| formula | symmetry | functional | result |
|---|---|---|---|
| Fe₃Zn₂ | P1̄ | DFT-r2SCAN | bulk modulus 138 GPa |
| Mg₂TiSiN₄ | Pmn2₁ | DFT-HSE06 | theoretical least direct gap 4.31 eV; theoretical band gap with spin-orbit coupling 4.01 eV |
| Sc2BiTe | Pbcm | r2SCAN+rVV10 | field gradient Vzz (Bi) 2.43 ×10²¹ V/m²; field gradient's asymmetry (Bi) 0.65; quadrupole coupling size (Bi) 24.8 MHz; highest NQR line (Bi) 3.99 MHz; field gradient Vzz (Te) 1.71 ×10²¹ V/m²; field gradient's asymmetry (Te) 0.84 |
| Hf₂ZrGaN | Cmcm | DFT-r2SCAN | colour CIELAB (L*) 74; colour CIELAB (a*) 1; colour CIELAB (b*) 2; colour CIELAB (C*) 2 |
| EuGa | C2/m | DFT-r2SCAN | nearest neighbours (Ga–Ga) 2.62 Å; nearest neighbours (Eu–Ga) 3.13 Å |
| Li₂MgCoCl₆ | R3 | DFT-HSE06 | theoretical least direct gap 4.45 eV |
| Li3Mg3In2 | R3m | DFT-r2SCAN | mean interband ε2 from 800 to 2500 nm 10 |
| Yb₂CdGe₂ | P4/mbm | DFT-r2SCAN | permittivity at 633 nm (ε1) 0.77; permittivity at 633 nm (ε2) 13 |
| CsErS₂ | P6₃/mmc | r2SCAN+rVV10 shifted to the HSE06 gap | refractive index at 589 nm (across c) 2.29; refractive index at 589 nm (along c) 2.23 |
| TiNb₂Pd | F4̄3m | DFT-r2SCAN | absorption of a small sphere in water (400 to 700 nm) 8.9 μm²/μm³; absorption of a small sphere in water (700 to 1350 nm) 2.4 μm²/μm³ |
| Fe₃CrV₂(PO₄)₆ | P1 | r2SCAN+U | electron density of states mass 16 m_e; effective density of conduction states at 300 K 1.6e+21 per cm³; distance to the next conduction band of its spin 0.90 eV; distance to the conduction bottom of the other spin 0.11 eV; hole mass 19 m_e; hole density of states mass 7.7 m_e |
| Ti2FeB2 | Cmmm | DFT-r2SCAN | electrons per atom (filled shells, Ti 3d) 2.9; band centre from the Fermi level (filled shells, Ti 3d) -2.28 eV; electrons per atom (filled shells, Fe 3d) 6.8; band centre from the Fermi level (filled shells, Fe 3d) -1.91 eV; electrons per atom (filled shells, B 2p) 2.7; band centre from the Fermi level (filled shells, B 2p) -3.90 eV |
| BaNi₂Al₅ | Immm | DFT-r2SCAN | plasma frequency 4.42 eV; rms Fermi velocity 6.75 ×10⁵ m/s; resistivity times mean free path 18.3 ×10⁻¹⁶ Ω m²; lowest plasma frequency 3.65 eV; highest plasma frequency 5.58 eV; resistivity times mean free path along best axis 12.0 ×10⁻¹⁶ Ω m² |
| Sr3Pt8Ag | R3m | DFT-r2SCAN | mean Bader basin volume (Sr) 16.2 Å³; mean Bader basin volume (Pt) 20.4 Å³; mean Bader basin volume (Ag) 18.6 Å³ |
| Ni₂Rh₃Pt₄ | C2/m | DFT-r2SCAN | states at Fermi level with spin-orbit coupling 1.14 per eV per atom; cohesive energy with spin-orbit coupling 5.11 eV/atom |
| La₄Se₃ | R3̄m | r2SCAN+rVV10 | colour CIELAB (L*) 61; colour CIELAB (a*) 13; colour CIELAB (b*) 2; colour CIELAB (C*) 13 |
| K₂Pd₃Ag | R3̄m | DFT-r2SCAN | formation energy -0.09 eV per atom |
| Ag₁₂AlSn₃ | P4/mmm | DFT-r2SCAN | states at the Fermi level per eV per atom of its element (Ag 4d) 0.052; states at the Fermi level per eV per atom of its element (Al 3p) 0.53; states at the Fermi level per eV per atom of its element (Sn 5s) 0.094; states at the Fermi level per eV per atom of its element (Sn 5p) 0.60 |
| BaMg₂Au₂Sn₂ | R3̄m | DFT-r2SCAN | unscreened plasma energy of free electrons 4.06 eV; least unscreened plasma energy over polarisations 3.11 eV; lowest plasmon 11.23 eV; sunlight absorbed by an opaque piece 52 %; daylight through a 10 nm film 27 %; width of hyperbolic range 0.00 eV |
| MoNi₂Pd₆ | C2/m | DFT-r2SCAN | electrons per atom (filled shells, Mo 4d) 5.1; band centre from the Fermi level (filled shells, Mo 4d) -3.14 eV; electrons per atom (filled shells, Ni 3d) 8.8; band centre from the Fermi level (filled shells, Ni 3d) -1.69 eV; electrons per atom (filled shells, Pd 4d) 9.3; band centre from the Fermi level (filled shells, Pd 4d) -3.00 eV |
| KInGa₂Br₈ | P3̄ | r2SCAN+rVV10 shifted to the HSE06 gap | refractive index at 589 nm (across c) 1.91; refractive index at 589 nm (along c) 1.96 |
| Y₂NiGa₇ | P4mm | DFT-r2SCAN | volume 18.1 Å³ per atom |
| Ag6AuSn | Pmm2 | DFT-r2SCAN | electrons per atom (filled shells, Sn 5p) 3.3; band centre from the Fermi level (filled shells, Sn 5p) -3.43 eV |
| Pd₆In₂P | P6̄2m | DFT-r2SCAN | shear modulus 42.8 GPa; Young's modulus 117 GPa; Poisson ratio 0.37; density 10.4 g/cm³; hydrostatic bulk modulus 149 GPa; universal anisotropy index 0.88 |